First-principles data

## Ca3Pm3TlSnN2 (space group R-3m)
PBEsol, harmonic results
lowest non-acoustic phonon frequency at Γ using the PBEsol functional (negative values denote imaginary modes): -30 cm^-1
highest Γ-point phonon frequency without LO-TO splitting (PBEsol): 422 cm^-1
lowest cell-doubling zone-boundary phonon frequency from PBEsol (imaginary frequencies given as negative): 18 cm^-1
GGA-PBEsol frequency of the leading phonon instability (negative, 0 if absent): -30 cm^-1
maximum phonon frequency (PBEsol): 431 cm^-1

## thorium monocarbide (ThC) (space group P-3m1)
PBEsol, harmonic results
lowest non-acoustic phonon frequency at Γ using the PBEsol functional (negative values denote imaginary modes): 49 cm^-1
highest Γ-point phonon frequency without LO-TO splitting (PBEsol): 494 cm^-1
lowest cell-doubling zone-boundary phonon frequency from PBEsol (imaginary frequencies given as negative): 23 cm^-1
GGA-PBEsol frequency of the leading phonon instability (negative, 0 if absent): 0 cm^-1
maximum phonon frequency (PBEsol): 505 cm^-1
centroid of the PBEsol phonon density of states: 213 cm^-1